First-principles data

HfWO5 (Pmn21) was studied in HSE06@PBE, where its calculated direct gap Eg,dir equals 2.383 eV.

Measurements on ZnSe0.5Te0.5 (alloy, F-43m) find a band gap of 2.3 eV. ordered ZnSe0.5Te0.5 (R3m) was studied in GGA-PBEsol, where its calculated direct gap Eg,dir equals 0.494 eV.

Within GW (G0W0@PBEsol), YScSi2O7 (C2) (biaxially strained by +3% in the (010) plane) is found to have a calculated direct gap Eg,dir of 7.171 eV.

Experimentally, unstrained ZnS (4H, P63mc) has a band gap of 3.85 eV. 4H-zinc sulphide (P63mc) ([11-20], [1-100] shear strain component = +4.5%) was studied in DFT-LDA, where its calculated direct gap Eg,dir equals 1.921 eV.

Within HSE06+SOC, ordered Mg0.5Zn0.5Se (P3m1) (under uniaxial strain of -1% in the [1-100] direction) is found to have a calculated direct gap Eg,dir of 2.489 eV.

Within r2SCANh, NaLiTe (P4/nmm) is found to have a calculated direct gap Eg,dir of 3.451 eV.

ordered W0.75Mo0.25O3 (R-3) was studied in GGA-PBEsol, where its calculated direct gap Eg,dir equals 0.376 eV.

In6AlGaS8 (Amm2) (-2.4% biaxial strain in the (010) plane) was studied in HSE06@PBE, where its calculated direct gap Eg,dir equals 1.421 eV.